First-principles data

Crystal; Case; Method; Remark; Result
the reaction Al(acac)(CH3)* → Al(CH3)* + acac* on Ni(111); acac: acetylacetonate; rev-vdW-DF2; -; "Al-O distance in the transition state (breaking bond) 2.68 Å; magnitude of the transition state's imaginary frequency (rigid slab) 76 cm-1; net Bader charge on the adsorbate in the transition state 0.13 e; zero-point correction to the forward barrier -0.04 eV"
Al(CH3CH(CH2)CH3)(CH3O)* → Al(CH3CH(CH2)CH3)* + CH3O* on the Al-terminated Al3Ta(110) surface; -; rev-vdW-DF2; -; "Al-O distance in the transition state (breaking bond) 2.54 Å; magnitude of the transition state's imaginary frequency (rigid slab) 122 cm-1; net Bader charge on the adsorbate in the transition state -0.72 e; zero-point correction to the forward barrier -0.01 eV"
elementary step *Al(acac) → *Al + *acac over Ru(10-15); acac: acetylacetonate; rev-vdW-DF2; the barrier may be too low, as DFT didn't follow the whole path; "Al-O distance in the transition state (breaking bond) 2.85 Å; magnitude of the transition state's imaginary frequency (rigid slab) 78 cm-1; net Bader charge on the adsorbate in the transition state 0.34 e; zero-point correction to the forward barrier 0.00 eV"
reaction Al(acac)(CH3)2* → Al(CH3)2* + acac* on Rh(111); acac: acetylacetonate; rev-vdW-DF2; -; "Al-O distance in the transition state (breaking bond) 2.63 Å; magnitude of the transition state's imaginary frequency (rigid slab) 120 cm-1; net Bader charge on the adsorbate in the transition state 0.44 e; zero-point correction to the forward barrier -0.03 eV"
formation of AlH2* and CH3CH(CH3)O* from AlH2(CH3CH(CH3)O)* on the Al3Ti(110) surface terminated by Al atoms; -; rev-vdW-DF2; -; "Al-O distance in the transition state (breaking bond) 2.28 Å; magnitude of the transition state's imaginary frequency (rigid slab) 26 cm-1; net Bader charge on the adsorbate in the transition state -1.38 e; zero-point correction to the forward barrier -0.04 eV"
reaction Al(acac)* → Al* + acac* on Al-terminated θ-CuAl2(001); acac: acetylacetonate; rev-vdW-DF2; "the surface itself rearranges; DFT didn't follow the whole path"; "Al-O distance in the transition state (breaking bond) 2.36 Å; magnitude of the transition state's imaginary frequency (rigid slab) 95 cm-1; net Bader charge on the adsorbate in the transition state -2.08 e; zero-point correction to the forward barrier -0.03 eV"
the reaction Al(N(CH3)2)(acac)* → Al(N(CH3)2)* + acac* on Al/Ir-terminated IrAl(110); acac: acetylacetonate; rev-vdW-DF2; "the saddle has no imaginary mode on a rigid slab; the surface itself rearranges; a much lower path may exist; DFT didn't follow the whole path"; "Al-O distance in the transition state (breaking bond) 2.89 Å; net Bader charge on the adsorbate in the transition state -0.78 e; zero-point correction to the forward barrier -0.07 eV"
reaction Al(acac)(CH3)* → Al(CH3)* + acac* on Mo(110); acac: acetylacetonate; rev-vdW-DF2; DFT didn't follow the whole path; "Al-O distance in the transition state (breaking bond) 2.24 Å; magnitude of the transition state's imaginary frequency (rigid slab) 82 cm-1; net Bader charge on the adsorbate in the transition state -1.18 e; zero-point correction to the forward barrier 0.01 eV"
the reaction AlH(acac)* → AlH* + acac* on Al/Rh-terminated RhAl(110); acac: acetylacetonate; rev-vdW-DF2; "the saddle has no imaginary mode on a rigid slab; DFT didn't follow the whole path"; "Al-O distance in the transition state (breaking bond) 2.58 Å; net Bader charge on the adsorbate in the transition state -0.84 e; zero-point correction to the forward barrier -0.10 eV"
AlH(acac)(ads) → AlH(ads) + acac(ads) on Ir(111); acac: acetylacetonate; rev-vdW-DF2; "the barrier may be far too high, as the path may not begin at the reactant's lowest pose; DFT didn't follow the whole path"; "Al-O distance in the transition state (breaking bond) 2.57 Å; magnitude of the transition state's imaginary frequency (rigid slab) 119 cm-1; net Bader charge on the adsorbate in the transition state 0.93 e; zero-point correction to the forward barrier -0.09 eV"